compound; system; theory; remark; result
CH3N* dissociation to CH2N* + H* at the (110) surface of molybdenum; -; r2SCAN+rVV10//rev-vdW-DF2; the same calculation in rev-vdW-DF2 missed its lab check; Ea from the adsorbed reactant 0.47 eV
CoCp(CO)2 adsorbed on Si(111), with one H on each top Si atom; coverage 0.87 per nm², intact; ωB97M-V//r2SCAN+rVV10; not checked against measurements; E_slab+ads − E_slab − E_ads,free -0.45 eV